{"formula": "InGaZnO₄ (amorphous, low density, 5.53 g/cm³)", "case": "O atom (bonded to 1 In and 3 Zn; 2.58 Å from the defect) at an O vacancy holding one H (charge -1; as H on metal; the missing O was bonded to 1 Ga and 2 Zn; nearest metals Ga at 1.6 Å, Zn at 2.4 Å, Zn at 2.8 Å, Zn at 3.3 Å and Ga at 3.3 Å)", "xc": "LAK on r2SCAN geometries", "remark": "such values missed their lab check; a learned potential made the glass; metals trap two of the electrons, and in HSE06 such forms are almost never as stable as charge +1; the sign means little, as η is near 1", "nuclear quadrupole coupling constant C_Q of ¹⁷O [MHz]": -3.63}